DFT results

When monoclinic (P21/c) HfO2 with Sc on 6.25% of the cation sites and compensating vacancies on 1.56% of the O sites (clamped to the polar phase's (001) plane at +1% biaxial strain, in its own lowest orientation, one quasi-random Hf30Sc2O63 cell) is calculated with HSE06 on r2SCAN+rVV10 geometries (remark: not checked against measurements), the theoretical Eg (counting any defect levels) is 5.26 eV.

When Mg-doped wurtzite ZnO with Mg on 50% of cation sites (uniform switching path through layered-hexagonal, (0001) film, ε_biax = +1%, one quasirandom Zn24Mg24O48 cell) is calculated with HSE06 on r2SCAN+rVV10 geometries, the theoretical Eg (at the transition state) is 3.97 eV.

We ran rev-vdW-DF2 with spin-orbit coupling on AbA CaC AbA CaC AbA-stacked 5-layer MoS2 (site order: bottom to top, uppercase = anion) (remark: not checked against measurements) and found that its theoretical Eg is 0.92 eV.

When a 180° ferroelectric domain wall lying in the (21-30) plane of wurtzite ZnO (array of kinks spaced 2.5 cells apart on an IDB*, wall moves as the kinks move, -4% equibiaxial strain in the (0001) plane) is calculated with r2SCAN+rVV10 (remark: not checked against measurements; small changes of the gap are unreliable), the theoretical Eg (of a single domain, on the supercell's k-mesh) is 1.15 eV, the theoretical Eg (with the walls, on the supercell's k-mesh) is 1.14 eV, the E_VBM − E_VBM(single domain) is 0.05 eV and the conduction band edge energy referenced to the single-domain conduction band edge is 0.05 eV.

We ran LDA on r2SCAN+rVV10 geometries on bulk tetragonal BaTiO3 (space group P4mm) (at -1% biaxial strain in its (001) plane) (remark: not checked against measurements) and found that its theoretical Eg is 1.80 eV.

When the layered Ruddlesden-Popper perovskite Sr3Ti2O7 ((001) film at -2% biaxial strain, space group Ccce) is calculated with DD-PBE0 on r2SCAN+rVV10 geometries (remark: not checked against measurements), the theoretical Eg is 3.78 eV.

We ran r2SCAN meta-GGA on polar orthorhombic (Pca21) ZrO2 with Ge on 6.25% of the cation sites ((001) film at -2% biaxial strain, one quasi-random Zr30Ge2O64 cell) (remark: not checked against measurements) and found that its theoretical Eg (counting any defect levels) is 4.25 eV.

When tetragonal (P42/nmc) ZrO2:Y with Y at a cation-site fraction of 12.5% and compensating V_O at an O-site fraction of 3.12% (σ = 0, single SQS configuration, Zr28Y4O62) is calculated with r2SCAN meta-GGA (remark: not checked against measurements), the theoretical Eg (counting any defect levels) is 4.43 eV.

When Mg-doped polar orthorhombic ZrO2 (Pca2₁) with Mg on 3.12% of cation sites and charge-compensating vacancies on 1.56% of O sites ((001) film, -2% biaxial strain, one Zr31MgO63 SQS) is calculated with r2SCAN meta-GGA (remark: not checked against measurements), the theoretical Eg (counting any defect levels) is 4.09 eV.

When tetragonal (P42/nmc) Hf0.5Zr0.5O2:Y with Y at a cation-site fraction of 6.25% and compensating V_O at an O-site fraction of 1.56% (film constrained in plane to the (001) net of the polar phase, biaxially strained by -3%, own lowest-energy orientation, alloy modeled by one Hf15Zr15Y2O63 SQS) is calculated with HSE06 on r2SCAN+rVV10 geometries (remark: not checked against measurements), the theoretical Eg (counting any defect levels) is 5.67 eV.

When Ca-doped polar orthorhombic Hf0.5Zr0.5O2 (Pca2₁) with Ca on 3.12% of cation sites and charge-compensating vacancies on 1.56% of O sites ((001) film, -1% biaxial strain, one Zr16Hf15CaO63 SQS) is calculated with r2SCAN meta-GGA (remark: not checked against measurements), the theoretical Eg (counting any defect levels) is 4.06 eV.

We ran r2SCAN+rVV10 on a rutile TiO2 supercell (8 formula units) with 5 Hf substituting for Ti (one quasi-random cell, stress-free, space group Imm2) (remark: not checked against measurements) and found that its theoretical Eg is 3.00 eV.

When (Al, Sb) co-doped anatase TiO2 (4 Al_Ti + 4 Sb_Ti in 8 f.u.) (lowest-energy configuration in the search, zero-stress geometry, symmetry P2/c) is calculated with DD-PBE0 on r2SCAN+rVV10 geometries (remark: not checked against measurements), the theoretical Eg is 5.57 eV.

When polar orthorhombic (Pca21) HfO2 with Si on 3.12% of the cation sites and uncompensated vacancies on 3.12% of the O sites (stress-free, one quasi-random Hf31SiO62 cell) is calculated with HSE06 hybrid DFT (remark: not checked against measurements), the theoretical Eg (counting any defect levels) is 2.09 eV.

We ran DFT (PBEsol) on substoichiometric polar Pca2_1 Hf0.5Zr0.5O2 with uncompensated oxygen vacancies occupying 1.56% of the O sublattice ((111) film, -2% biaxial strain, one Hf16Zr16O63 SQS) (remark: not checked against measurements) and found that its theoretical Eg (counting any defect levels) is 1.38 eV.

When Be-doped wurtzite ZnO with Be on 16.7% of cation sites (zero external stress, single Zn40Be8O48 SQS cell, lowest-lying free (unconstrained) switching path found, 48-f.u. cell) is calculated with HSE06 on r2SCAN+rVV10 geometries, the theoretical Eg (at the transition state) is 3.09 eV.

When a rutile cell of 16 TiO2 formula units with 2 Ti replaced with Al and 1 O atom removed ((101) film with in-plane lattice fixed to IrO2, most favorable arrangement found, space group Cm, No. 8) is calculated with DD-PBE0 on r2SCAN+rVV10 geometries (remark: not checked against measurements; the rutile cell can't hold a distortion that may lower it; functionals give different space groups; for one orientation of the dopants), the theoretical Eg is 3.34 eV.

When polar orthorhombic (Pca21) ZrO2 with Ba on 3.12% of the cation sites and compensating vacancies on 1.56% of the O sites ((001) film at -1% biaxial strain, one quasi-random Zr31BaO63 cell, uniform polarization reversal with the polar and spacer layers swapping roles) is calculated with HSE06 on r2SCAN+rVV10 geometries, the theoretical Eg (at the transition state) is 5.36 eV.

We ran DD-PBE0 on r2SCAN+rVV10 geometries on NaTaO3 with the perovskite structure (-1% biaxial strain in the (001) film plane, Pnma symmetry) (remark: not checked against measurements) and found that its theoretical Eg is 4.48 eV.

We ran HSE06 on r2SCAN+rVV10 geometries on monoclinic Hf0.5Zr0.5O2, space group P21/c, doped with antimony (18.8% of cation sites) and containing 4.69% compensating oxygen vacancies (σ = 0, single SQS configuration, Hf13Zr13Sb6O61) (remark: not checked against measurements) and found that its theoretical Eg (counting any defect levels) is 2.81 eV.

When Sr3Ti2O7:K,Ta (RP structure, 1 K_Sr and 1 Ta_Ti per 2 f.u.) (lowest arrangement found, stress-free, space group Amm2) is calculated with HSE06 on r2SCAN+rVV10 geometries (remark: not checked against measurements), the theoretical Eg is 3.49 eV.

We ran HSE06 on r2SCAN+rVV10 geometries on monoclinic (P21/c) Hf0.5Zr0.5O2 with Y on 12.5% of the cation sites and Ta on 12.5% of the cation sites (stress-free, one quasi-random Hf12Zr12Y4Ta4O64 cell) (remark: not checked against measurements) and found that its theoretical Eg (counting any defect levels) is 5.02 eV.

We ran r2SCAN+rVV10 on a 180° ferroelectric domain wall lying in the (10-10) plane of wurtzite CuBr (IDB* zigzag inversion domain boundary, -3% biaxial strain perpendicular to the c axis) (remark: not checked against measurements; small changes of the gap are unreliable) and found that its theoretical Eg (of a single domain, on the supercell's k-mesh) is 0.95 eV, its theoretical Eg (with the walls, on the supercell's k-mesh) is 0.91 eV, its E_VBM − E_VBM(single domain) is -0.04 eV and its conduction band edge energy referenced to the single-domain conduction band edge is -0.08 eV.

We ran HSE06 on r2SCAN+rVV10 geometries on polar orthorhombic (Pca21) Hf0.5Zr0.5O2 with V on 12.5% of the cation sites and compensating vacancies on 3.12% of the cation sites (stress-free, one quasi-random Zr14Hf13V4O64 cell, uniform polarization reversal with oxygen crossing the cation planes, through Pbcm) and found that its theoretical Eg (at the transition state) is 2.97 eV.

We ran HSE06 on r2SCAN+rVV10 geometries on Mg-doped polar orthorhombic HfO2 (Pca2₁) with Mg on 3.12% of cation sites and charge-compensating vacancies on 1.56% of O sites (film constrained in plane to the (111) net of the polar phase, biaxially strained by -1%, own lowest-energy orientation, alloy modeled by one Hf31MgO63 SQS) (remark: not checked against measurements) and found that its theoretical Eg (counting any defect levels) is 5.39 eV.

When monoclinic (P21/c) Hf0.5Zr0.5O2 with La on 3.12% of the cation sites, Y on 3.12% of the cation sites and compensating vacancies on 1.56% of the O sites (stress-free, one quasi-random Hf15Zr15LaYO63 cell) is calculated with HSE06 hybrid DFT (remark: not checked against measurements), the theoretical Eg (counting any defect levels) is 5.15 eV.

We ran r2SCAN+rVV10 on planar-constrained hexagonal h-GaN with 4.17% of the cations replaced by In (σ = 0, single SQS configuration, Ga46In2N48) (remark: the same calculation in HSE06 missed its lab check) and found that its theoretical Eg (counting any defect levels) is 1.80 eV.

We ran HSE06 on r2SCAN+rVV10 geometries on layered hexagonal (held flat) Al0.67Sc0.33N with B on 8.33% of the cation sites (clamped to the wurtzite phase's (0001) plane at +2% biaxial strain, one quasi-random Al28Sc16B4N48 cell) (remark: this method missed its lab check) and found that its theoretical Eg (counting any defect levels) is 2.60 eV.

When monoclinic ZrO2, space group P21/c, doped with scandium (6.25% of cation sites) and containing 1.56% compensating oxygen vacancies (film constrained in plane to the (001) net of the polar phase, biaxially strained by -2%, own lowest-energy orientation, alloy modeled by one Zr30Sc2O63 SQS) is calculated with HSE06 on r2SCAN+rVV10 geometries (remark: not checked against measurements), the theoretical Eg (counting any defect levels) is 5.06 eV.

We ran HSE06 on r2SCAN+rVV10 geometries on Ruddlesden-Popper Sr4Ti3O10 with Sr-site Ca substitution (x = 4/2 per formula unit) (lowest arrangement found, stress-free, space group Aea2) (remark: not checked against measurements; the Ruddlesden-Popper cell can't hold tilts that may lower it) and found that its theoretical Eg is 3.58 eV.

We ran HSE06 hybrid DFT on Al-doped monoclinic Hf0.5Zr0.5O2 (P21/c) with 6.25% of cation sites doped, charge-compensating O vacancies on 1.56% of O sites and uncompensated O vacancies on a further 3.12% (σ = 0, single SQS configuration, Hf15Zr15Al2O61) (remark: not checked against measurements) and found that its theoretical Eg (counting any defect levels) is 1.74 eV.

When Sc/F co-substituted polar orthorhombic HfO2, Sc at 3.12% of the cation sublattice and F at 1.56% of the anion sublattice (fully relaxed, one Hf31ScO63F SQS, uniform shift-across (SA) switching path through Pbcm, O passing through the cation planes) is calculated with HSE06 on r2SCAN+rVV10 geometries, the theoretical Eg (at the transition state) is 5.88 eV.